trigonal KInW2O8 in P-3m1 | r2SCAN | highest vibration at Γ, without the longitudinal shift 1018 cm⁻¹ | strongest Raman line between 120 and 400 cm⁻¹ 338 cm⁻¹ | scattering efficiency of the strongest Raman line between 120 and 400 cm⁻¹ 82.3 10⁻⁹ per cm and steradian | scattering efficiency of all the Raman lines between 120 and 400 cm⁻¹, longitudinal ones aside 128.9 10⁻⁹ per cm and steradian | share of the strongest Raman line between 120 and 400 cm⁻¹ in the spectrum's area 25 %
hexagonal ordered Ga0.5Al0.5 in P63/mmc | r2SCAN | volume 17 Å³/atom